Calculated properties

tetragonal Zn$_2$GaPN$_4$ (I$\bar{4}$) by LDA → lowest zone-center optical phonon frequency (negative if imaginary) 172.5 1/cm
rhombohedral ordered AlP$_{0.75}$As$_{0.25}$ (R3m) by r2SCAN → lowest zone-center optical phonon frequency (negative if imaginary) 74.92 1/cm, orientation-averaged phonon thermal conductivity at 300 K 58.17 W m⁻¹ K⁻¹, basal-plane (⊥ c) lattice thermal conductivity at T = 300 K 69.82 W m⁻¹ K⁻¹, isotopically pure lattice thermal conductivity κ$_{pure}$ at 300 K, averaged over x, y and z 58.17 W m⁻¹ K⁻¹
tetragonal Cd$_2$OTe (I$\bar{4}$2d), (001) plane strained biaxially by +3% by PBEsol → lowest zone-center optical phonon frequency (negative if imaginary) 41.24 1/cm
rhombohedral NaSe (R3m) by PBEsol → lowest zone-center optical phonon frequency (negative if imaginary) 78.08 1/cm
monoclinic BaCaNi (P2$_1$/m), uniaxially strained by +2% along [100] by r2SCAN → lowest zone-center optical phonon frequency (negative if imaginary) 45.01 1/cm
trigonal In$_4$Al$_2$PAs$_5$ (P3m1) by r2SCAN → lowest zone-center optical phonon frequency (negative if imaginary) 31.70 1/cm, orientation-averaged phonon thermal conductivity at 300 K 18.74 W m⁻¹ K⁻¹, basal-plane (⊥ c) lattice thermal conductivity at T = 300 K 21.80 W m⁻¹ K⁻¹, isotopically pure lattice thermal conductivity κ$_{pure}$ at 300 K, averaged over x, y and z 18.77 W m⁻¹ K⁻¹
MoSi2-type Au$_2$Al, (001) plane strained biaxially by +1% by SOGGA → lowest zone-center optical phonon frequency (negative if imaginary) 98.37 1/cm
chalcopyrite ZnGeP$_2$ by PET-OMAD-S+D3(BJ) (machine-learned potential) → lowest zone-center optical phonon frequency (negative if imaginary) 88.96 1/cm
monoclinic NaTlCdS$_2$ (C2/m) by PBEsol → lowest zone-center optical phonon frequency (negative if imaginary) 31.25 1/cm
cubic ScHgZnAl (F$\bar{4}$3m), keeping the ScAgZnAl lattice by PBEsol+SOC → lowest zone-center optical phonon frequency (negative if imaginary) 123.6 1/cm
hexagonal Zn$_3$SeTe$_2$ (P6$_3$mc) by PET-MAD-S 1.6 (machine-learned potential) → lowest zone-center optical phonon frequency (negative if imaginary) 27.70 1/cm, orientation-averaged phonon thermal conductivity at 300 K 11.07 W m⁻¹ K⁻¹, basal-plane (⊥ c) lattice thermal conductivity at T = 300 K 11.76 W m⁻¹ K⁻¹, κ$_L$ along the c axis at 300 K 9.695 W m⁻¹ K⁻¹, isotopically pure lattice thermal conductivity κ$_{pure}$ at 300 K, averaged over x, y and z 11.54 W m⁻¹ K⁻¹
PbBrI (R-3m), -2% biaxial strain in the (0001) plane by r2SCAN+D3(BJ) → lowest zone-center optical phonon frequency (negative if imaginary) 15.34 1/cm
monoclinic CsRbK$_2$Cd$_4$As$_4$ (C2/m) by r2SCAN → lowest zone-center optical phonon frequency (negative if imaginary) 35.15 1/cm
trigonal Y$_2$ZrN$_3$ (P$\bar{3}$m1), at a pressure of 12 GPa by PET-OMAD-S (machine-learned potential) → lowest zone-center optical phonon frequency (negative if imaginary) 156.8 1/cm
orthorhombic Pt$_2$CuIn (Cmmm) by r2SCAN → lowest zone-center optical phonon frequency (negative if imaginary) 43.55 1/cm
Pd2Ni (I4/mmm), +3% uniaxial strain along [001], other dimensions held by EAM (force field) → lowest zone-center optical phonon frequency (negative if imaginary) 103.2 1/cm
monoclinic Sr$_2$CN$_2$BrI (Cm) by PET-MAD-S 1.6 (machine-learned potential) → lowest zone-center optical phonon frequency (negative if imaginary) 62.16 1/cm
tetragonal ordered Mg$_{0.2}$Zn$_{0.8}$S (I$\bar{4}$m2) by r2SCAN → lowest zone-center optical phonon frequency (negative if imaginary) 64.05 1/cm, average ε$_∞$ 5.047, long-wavelength index of refraction (isotropic average) 2.247, birefringence Δn (n$_e$ − n$_o$) -0.024
hexagonal ordered Ti$_2$Se$_{0.5}$S$_{0.5}$ (P$\bar{6}$m2) by PET-MAD-S 1.6 (machine-learned potential) → lowest zone-center optical phonon frequency (negative if imaginary) 100.5 1/cm
trigonal IrAg$_2$CuAl$_4$ (P3m1) by PET-MAD-S 1.6 (machine-learned potential) → lowest zone-center optical phonon frequency (negative if imaginary) 44.17 1/cm
Ti2AlCu (P4/mmm), on the lattice of Ti2AlAg by HSE06 → lowest zone-center optical phonon frequency (negative if imaginary) 147.0 1/cm
trigonal Li$_2$BaO$_2$ (P$\bar{3}$m1) by vdW-DF-cx → lowest zone-center optical phonon frequency (negative if imaginary) 145.8 1/cm
rhombohedral TiMoC$_2$ (R3m) by r2SCAN → lowest zone-center optical phonon frequency (negative if imaginary) 220.1 1/cm
rhombohedral TaNbV$_2$C$_3$ (R3m) by PBEsol → lowest zone-center optical phonon frequency (negative if imaginary) 72.15 1/cm
Ti3TaC (Pm-3m) by LDA+SOC → lowest zone-center optical phonon frequency (negative if imaginary) 164.2 1/cm
trigonal YCuS$_2$ (P3m1), keeping the YCuSe$_2$ lattice by r2SCAN → lowest zone-center optical phonon frequency (negative if imaginary) -35.65 1/cm
Mn2FeZn (P4/mmm) by HISS (remark: doubtful: it relaxed to a cell whose proportions differ from the given one's by over 8%) → lowest zone-center optical phonon frequency (negative if imaginary) 137.7 1/cm
trigonal Sn$_4$Ge$_7$Pb (P3m1) by PET-OMat-S (machine-learned potential) → lowest zone-center optical phonon frequency (negative if imaginary) 23.63 1/cm
hexagonal-diamond Ge, +2.4% (11$\bar{2}$0) biaxial strain, out-of-plane dimension fixed by GFN1-xTB (tight binding) → lowest zone-center optical phonon frequency (negative if imaginary) 53.84 1/cm
D022 VAl$_3$ by HISS → lowest zone-center optical phonon frequency (negative if imaginary) 235.3 1/cm
rhombohedral RbBaSrO$_6$Cl (R3m) by r2SCAN → lowest zone-center optical phonon frequency (negative if imaginary) 113.4 1/cm, average ε$_∞$ 3.293, long-wavelength index of refraction (isotropic average) 1.815
tetragonal Re$_3$Si$_4$ (I4/mmm) by r2SCAN → lowest zone-center optical phonon frequency (negative if imaginary) 66.69 1/cm